Simulation summary

phonons alone in r2SCAN, at 300 K predicts that AuBi<sub>2</sub> intermetallic (space group Pa-3, No. 205) has an electron MFP at 300 K from r²SCAN of 6.1 nm.